Calculated properties

When an O atom (bonded to 1 In and 3 Zn; 3.02 Å from the defect) at interstitial H (charge +1; as a hydroxyl; nearest metals Zn at 2.6 Å, In at 2.6 Å, Ga at 2.6 Å, In at 2.7 Å and Zn at 2.8 Å) in amorphous InGaZnO4 is calculated with DFT (r2SCAN) (remark: not checked against measurements; a learned potential made the glass; includes a lasting rearrangement of the glass; without the cell's charged background, about 0.2 eV higher per unit of positive charge; with the core hole its sign may differ), the initial-state O 1s binding-energy shift (relative to its element's mean in the defect-free film) is 0.12 eV and the initial-state O 1s binding-energy shift (relative to the same atom without the defect) is 0.44 eV.

We ran r2SCAN-D4//ωB97X-D3(BJ) on gaseous P(NH2)(OtBu)2 (name: aminobis(tert-butoxy)phosphine) (remark: not checked against measurements) and found that its vertical ionization energy is 7.90 eV and its adiabatic ionization energy is 6.97 eV.

We ran r2SCAN on HSE06 geometries on Ga-site Be in beta-gallium(III) oxide in C2/m (charge +1, spin 1, on the Ga site with 4 O at a mean 1.84 Å, about C1 symmetry, nucleus: Ga with 4 O at 1.81 to 1.93 Å, 3.37 Å from the atom with the most spin) (remark: a lower, rearranged state exists; the isotropic part lacks core polarization; in a test radical the isotropic part was over 25% off the all-electron value) and found that its isotropic ⁶⁹Ga hyperfine coupling a is -33.9 MHz and its axial ⁶⁹Ga hyperfine coupling b (A∥ = a + 2b) is -0.63 MHz.

When H3PO4-mediated Mo–O bond scission in the MoO3 model cluster MoO2(OH)-OMoO2OH in water (3 added explicit waters, c(etchant) = 1 mol/L, via initial addition of the new group to the metal) is calculated with ωB97M-V/SMD//B3LYP-D4 (remark: this method missed its lab check; the change with temperature is unreliable; the metal has fewer neighbors than in many solids, so may react far more easily than its film; the metal may hold too few waters; ωB97M-V's barriers on metals are below measured ones; forms with a further bridge, which can be much lower, were left out), the Gibbs energy barrier at 80 °C (largest rise from the reactants or any minimum reached first) is 35.8 kJ/mol, the log10 of the Eyring rate per bond in s⁻¹ (80 °C, 1 mol/L of etchant) is 7.6, the Gibbs energy barrier at 160 °C (largest rise from the reactants or any minimum reached first) is 53.5 kJ/mol and the log10 of the Eyring rate per bond in s⁻¹ (160 °C, 1 mol/L of etchant) is 6.5.

We ran r2SCAN on HSE06 geometries on Zr-site Ga paired with O-site C in baddeleyite (zirconium dioxide) (charge 0, spin 1/2, on the O site with 3 Zr at a mean 2.09 Å, about C1 symmetry, nucleus: O with 3 Zr at 2.03 to 2.18 Å, 2.98 Å from the atom with the most spin) (remark: this charge is never the stable one) and found that its quadrupole coupling eQVzz/h of ¹⁷O is 0.53 MHz and its net spin on the atom (in its Voronoi cell) is 0.020 electrons.

We ran DFT (r2SCAN) on O_i near the a-HfO2/a-InGaZnO4 interface (0.7 Å into amorphous InGaZnO4 from interface 1, bonded to 1 In + 1 O at charge +1 and to 1 Ga + 1 In + 1 Zn at charge -2) (remark: one site in one model; the defect moves or rebonds away from this site; its depth differs with its charge; the same calculation in HSE06 missed its lab check) and found that its effective correlation energy U (charge 0) is 1.23 eV.

We ran hybrid DFT (HSE06) on Ga on Al's site in InAl3P4 in P-43m (an ordered alloy, with the pure elements as reservoirs) (remark: not checked against measurements) and found that its formation energy with Fermi level in mid gap is 0.47 eV, its most stable charge with Fermi level in mid gap is 0.00 e and its formation energy with Fermi level at valence band top (charge 0) is 0.47 eV.

When O-site S paired with Hf-site Ba in monoclinic hafnia (lowest-energy configuration for each charge state) is calculated with DFT (r2SCAN) (remark: not checked against measurements), the lowest principal value of the elastic dipole (positive if it expands the crystal) (charge -2, Fermi level at the valence band top) is 15.8 eV, the middle principal value of the elastic dipole (positive if it expands the crystal) (charge -2, Fermi level at the valence band top) is 39.5 eV and the highest principal value of the elastic dipole (positive if it expands the crystal) (charge -2, Fermi level at the valence band top) is 49.5 eV.

We ran r2SCAN with HSE06 band edges on vanadium (V, which isn't a vacancy) on Pb's site in tetragonal PbTiO3 in P4mm (remark: a further charge may be stable; this method missed its lab check) and found that its highest stable charge is 3 e and its lowest stable charge is 0.00 e.

When Ni(iPr-amd)2 adsorbed on Al/Ni-terminated NiAl(110) precovered with 4.9 C2H5 per nm² (1.64 nm² cell, iPr-amd: N,N'-diisopropylacetamidinate) is calculated with r2SCAN+rVV10//rev-vdW-DF2 (remark: the same calculation in rev-vdW-DF2 missed its lab check on clean surfaces), the adsorption energy (negative if bound) is -1.00 eV.

When the oxidative addition reaction MoCl4 + H2S → MoH(SH)Cl4 in the gas phase is calculated with transition-state theory with Eckart tunneling on ωB97M-V//ωB97X-D3(BJ) (remark: this method missed its lab check on rates; needs a change of spin, so may be far slower; another path, which needs no crossing of spins, may set the rate; may be far slower at low pressure), the log10 of the reaction probability per collision (100 °C, singlet path, high-pressure limit) is -24.1, the log10 of the reaction probability per collision (200 °C, singlet path, high-pressure limit) is -20.0, the log10 of the reaction probability per collision (300 °C, singlet path, high-pressure limit) is -17.3 and the log10 of the reaction probability per collision (400 °C, singlet path, high-pressure limit) is -15.3.

We ran DFT (r2SCAN) on Al-site Au in wurtzite aluminum nitride in P63mc (neutral charge state, spin magnetic moment 2 μ_B) (remark: rough, as its electronic state depends on the k-points) and found that its on-site force constant of Au (softest direction) is 7.7 eV/Å², its on-site force constant of Au (intermediate direction) is 10.1 eV/Å² and its on-site force constant of Au (stiffest direction) is 11.8 eV/Å².

We ran PBEsol on r2SCAN geometries on the recoil ejection of F from the surface of initially bare Al(110), then modified (added F: 13.3 per nm²) (kick along the outward normal to the F atom, which has 1 F-Al bond to the surface and is outermost, 0.90 nm² cell at 0 K) (remark: the same calculation in r2SCAN missed its lab check on differences between elements' cohesive energies) and found that its frozen-atom removal energy (to take neutral F far away with every atom frozen) is 7.26 eV.

We ran HISS + one-dimensional multiphonon theory with HSE06 coupling on Sn on In's site next to a vacancy of O in bixbyite In2O3 in Ia-3 (on the In site with 6 O neighbours at a mean 2.19 Å, net spin 1 μB at charge +2 and 0 μB at charge +1) (remark: one charge is never the lowest (negative U); the pair isn't bound at some charges; from an extrapolated curve; near or past the s-wave limit, so it only shows fast capture; such values missed their lab check badly, and real capture can be far faster) and found that its direct multiphonon capture cross-section at 300 K (electron capture at charge +2) is 8.3e-12 cm².

When As on N's site next to Be on Ga's site in wurtzite GaN in P63mc (charge 0, spin 1/2, about Cs symmetry, nucleus: Ga with 4 N at 1.94 to 1.95 Å, 4.77 Å from the atom with the most spin, mean of 2 alike) is calculated with r2SCAN on HSE06 geometries (remark: the sign means little, as η is near 1), the quadrupole coupling eQVzz/h of ⁶⁹Ga is 3.10 MHz.

We ran r2SCAN molecular dynamics on the recoil ejection of Cu from the surface of initially adsorbate-free Cu(111) slab with F added at an areal density of 9.1 nm⁻² (kick along the outward normal to Cu, 9 Cu-Cu and 2 Cu-F bonds to the surface, 1.33 Å below the highest atom, 0.66 nm² cell at 0 K) (remark: not checked against measurements; may be off, as the trajectory didn't conserve energy well) and found that its outward kinetic energy left to the Cu once it has escaped (estimated after a recoil of 5.908 eV) is 0.13 eV.

We ran r2SCAN+rVV10 on a surface Ta atom (bonded to 10 Ta, and to Cl of the adsorbate; level with the adsorbate-free surface's top heavy atom; one of 7 alike) beside reacted MoCl5 (split into Mo (on Ta) and 5 × Cl (on Ta)) on clean Ta(110) surface (adsorbed at an areal density of 0.81/nm²) (remark: other products may be lower) and found that its shortest bond length Ta-Ta is 2.72 Å, its longest bond length Ta-Ta is 3.34 Å and its bond length Ta-Cl (to the adsorbate) is 2.52 Å.

When an O atom (bonded to 3 In; 3.82 Å from the defect) at an O vacancy with one H 4.2 Å away (charge -1; as H on metal; the missing O was bonded to 2 In and 2 Zn; the metals nearest to the vacant site are In at 1.6 Å, Zn at 2.0 Å, Zn at 2.5 Å, In at 3.1 Å and Zn at 3.3 Å) in amorphous In-Zn oxide (In:Zn = 1:2) is calculated with DFT (r2SCAN) (remark: not checked against measurements; a learned potential made the glass; it may ionize in a larger cell; metals trap two of the electrons, and in HSE06 such forms are almost never as stable as charge +1; without the cell's charged background, about 0.2 eV higher per unit of positive charge; with the core hole its sign may differ), the initial-state O 1s binding-energy shift (relative to its element's mean in the defect-free film) is -0.33 eV and the initial-state O 1s binding-energy shift (relative to the same atom without the defect) is 0.15 eV.

We ran DFT (r2SCAN) on an additional H atom in a-Ru72B28 (strongest binding site in one cell, Ru neighbor distances 1.80/1.91/1.98/2.07 Å) (remark: a learned potential made the glass) and found that its vibrational frequency of H in the fixed host (lowest of three modes) is 391 cm⁻¹, its vibrational frequency of H in the fixed host (middle of three modes) is 721 cm⁻¹ and its vibrational frequency of H in the fixed host (highest of three modes) is 1157 cm⁻¹.

When a vacancy of O next to a vacancy of O in alpha-quartz SiO2 in P3221 (net spin 0 μB at charge +2 and 1 μB at charge +1) is calculated with HISS (remark: one charge is never the lowest (negative U); an unsure charge correction; such values missed their lab check), the vertical emission energy if radiative (electron capture at charge +2) is 2.87 eV, the vertical photoionization energy (electron release from charge +1) is 6.42 eV, the vertical emission energy if radiative (hole capture at charge +1) is 2.56 eV and the vertical photoionization energy (hole release from charge +2) is 6.10 eV.

We ran rev-vdW-DF2//r2SCAN+rVV10 on the reaction 1/2 F2(g) → F(surface) on Nb(110) + 9.8 F/nm² (adsorbed on the bare surface) (cell area 0.92 nm²) (remark: r2SCAN+rVV10 missed its lab check) and found that its mean reaction energy (from zero up to this coverage) is -4.76 eV and its mean reaction energy (from 6.5 per nm² up to this coverage) is -4.70 eV.

When Zn_i near the a-HfO2/a-In3GaZn2O8 interface (2.7 Å into the amorphous In3GaZn2O8 from interface 2, bonded to 4 O at charge +2, Fermi level at the VBM of amorphous In3GaZn2O8, against hcp Zn) is calculated with hybrid DFT (HSE06) (remark: one site in one model; a hybrid's energy for a metal is a doubtful reference; not checked against measurements), the formation energy (charge +2) is -4.88 eV.

We ran harmonic transition-state theory on rev-vdW-DF2 on the reaction Rh(EtCp)(cod)* → Rh(EtCp)* + cod* on Rh(111) precovered with 10.2 H per nm² (1.57 nm² cell, cod: 1,5-cyclooctadiene) (remark: this method missed its lab check on clean surfaces' barriers; any barrier to entering the layer is left out; DFT didn't follow the whole path; may be too fast, as any rise to the separated fragments isn't counted) and found that its log10 of the reaction probability per collision from the gas (300 °C, if the layer doesn't block it) is -4.3.

We ran one-shot HSE06 on r2SCAN+rVV10 orbitals and geometries on a slab model of the monoclinic Hf0.5Zr0.5O2 (-111) surface (P21/c, free-standing, 6 cation layers) (Hf/Zr alternating planes, non-passivated, 1 Be_Hf and 1 V_O in each 44 Å² cell, dopants placed in the outermost cation layer) (remark: not checked against measurements; the k-mesh can miss a band edge) and found that its ionisation energy (face near the dopants) is 7.79 eV, its ionisation energy (far face) is 7.54 eV, its electron affinity (face near the dopants) is 2.69 eV, its electron affinity (far face) is 2.44 eV and its computed band gap (counting any surface states) is 5.10 eV.